| crystal | space group | system | theory | result |
|---|---|---|---|---|
| C8H6N2O2Se4 | P-1 | +0.8% biaxial strain in the (100) plane | r2SCAN+D3(BJ) | strain normal to the (100) plane -0.611 % |
| Ga3Ge2O14Sr3Ta | #150 | (0001) biaxial strain, ε = +3% | HSE06 hybrid DFT | theoretical band gap 5.17 eV |
| C10H10I4N2Pt | #12 | - | r2SCAN+D3(BJ) | mean electron effective mass 3.69 m_e |
| LaP2Ti | #166 | - | DFT (PBEsol) | density 5.193 g/cm³; mean distance to the nearest neighbour 2.633 Å; lattice constant a 3.800 Å; lattice constant c 19.08 Å; mean distance from the Ti site to its 6 nearest neighbours 2.546 Å |